Calculated properties

Crystal & Space group & Theory & Remark & Bulk/shear modulus ratio & Compressional wave velocity [km/s] & Transverse elastic wave velocity vt [km/s] & Debye sound velocity vD [km/s] & ΘD [K] & κ_min [W/m·K] \\
\hline
HfSr2GeO6 & P4/mmm, tetragonal & r2SCAN & - & 1.52 & 6.95 & 4.12 & 4.56 & 584 & 1.6 \\
La4O3N2 & C2/m & r2SCAN & - & 2.45 & 4.86 & 2.50 & 2.80 & 310 & 0.76 \\
Cu3O6P & Cmc21, orthorhombic & r2SCAN & - & 1.51 & 4.79 & 2.84 & 3.15 & 415 & 1.1 \\
Y4Ni4Al & C2/m & r2SCAN & metallic, and in good metals electrons carry most of the heat & 4.32 & 4.42 & 1.86 & 2.10 & 233 & 0.63 \\
La5PtTe4 & I4/mmm & r²SCAN+rVV10 & metallic, and in good metals electrons carry most of the heat & 2.11 & 3.70 & 2.00 & 2.23 & 208 & 0.42 \\
VZnO3 & Pnma, orthorhombic & r²SCAN+U & - & 2.00 & 7.89 & 4.32 & 4.82 & 674 & 2.0 \\
CuNd2O4 & Cmce, orthorhombic & r2SCAN & - & 2.28 & 5.53 & 2.91 & 3.25 & 411 & 1.1 \\
Ba2SrSi6 & P6/mmm & r2SCAN & metallic, and in good metals electrons carry most of the heat & 3.55 & 4.33 & 1.96 & 2.21 & 227 & 0.55 \\
Mn9Ta2Zr & R-3m, rhombohedral & r2SCAN & metallic, and in good metals electrons carry most of the heat & 1.03 & 4.78 & 3.11 & 3.41 & 415 & 1.0 \\
Ti6C5O & C2/m, monoclinic & r2SCAN & metallic, and in good metals electrons carry most of the heat & 1.30 & 10.2 & 6.31 & 6.96 & 960 & 2.7 \\
C22H28N2O2S2 & C2, monoclinic & r²SCAN+rVV10 & - & 2.22 & 3.67 & 1.95 & 2.18 & 311 & 0.97 \\
IrRuHf2 & Cmcm, orthorhombic & r2SCAN & metallic, and in good metals electrons carry most of the heat & 3.07 & 4.39 & 2.09 & 2.35 & 270 & 0.71 \\